Benchmark for H2SeO3 (P212121)

Density. In the lab it is 3.01 g/cm³ (single crystal) and 3.004 g/cm³ (given as specific gravity). Calculations give 3.21 g/cm³ with r2SCAN+D4 and 3.27 g/cm³ with r2SCAN+rVV10.

Formation energy. Measurements give -125.35 kcal/mol, or -0.90595 eV/atom (formation enthalpy, 298 K) and -126.5 kcal/mol, or -0.9143 eV/atom (formation enthalpy, 298 K). Calculations give -0.908 eV/atom with r2SCAN+D4 and -0.919 eV/atom with r2SCAN+rVV10.